DFT results

PBEsol ΔSCF on r2SCAN+rVV10 geometries run on clean Mo(110), surface Mo atom (bonded to H and 10 Mo, and to Si of the adsorbate; level with the adsorbate-free surface's top heavy atom; one of 2 alike) beside reacted SiH3 (split into SiH (on Mo) and 2 × H (on Mo)), coverage 0.89 per nm² (remark: its lab check passed, but had no case like this; other products may be lower) finished: Mo 3d5/2 BE (vs. EF, one-point calibration to experiment) = 227.67 eV, Mo 3d5/2 binding energy shift relative to the substrate peak = -0.22 eV